First-principles data

r²SCAN run on NiScSi (#62) finished: mass per unit volume = 4.95 g cm⁻³, E_compound − E_competing phases = -45 meV/atom, E_coh per atom = 5.36 eV/atom, density of states at the Fermi level = 0.43 per eV per atom
r²SCAN run on Mo3CP (#63) finished: formation enthalpy = -0.25 eV/atom
r²SCAN run on Ni23Y6 (#160) (remark: the magnetic order is undecided) finished: largest atom-resolved magnetic moment = 0.49 μ_B, μ0M = 0.19 T, magnitude of the spin polarization at the Fermi level = 40 %, energy change from FM to the most stable non-FM ordering = 0.0 meV per magnetic atom
QSGW run on BeZnS2 (#31) finished: calculated band gap = 5.05 eV